Computed values

## PbF₃ (P2₁/m)
HSE06+D3 results
mean atomic volume: 14 A^3/atom

## half-Heusler LiCdP
r2SCAN+rVV10 results
mean atomic volume: 19 A^3/atom

## YNi4Ge (P6222)
r2SCAN meta-GGA results
mean atomic volume: 14 A^3/atom

## Cr₃Mo₂O₁₂ (Pbcn)
r2SCAN meta-GGA results
mean atomic volume: 13 A^3/atom

## MgPdIn (F-43m)
r2SCAN meta-GGA results
mean atomic volume: 21 A^3/atom

## Li₈Ti₁₆B₄₀H₂Cl (R-3m)
r2SCAN meta-GGA results
mean atomic volume: 9 A^3/atom

## MnCo₂Ir₇ (Pm)
r2SCAN meta-GGA results
mean atomic volume: 14 A^3/atom

## ordered LiTe₀.₅S₁.₅ (P2₁/c)
r2SCAN meta-GGA results
mean atomic volume: 21 A^3/atom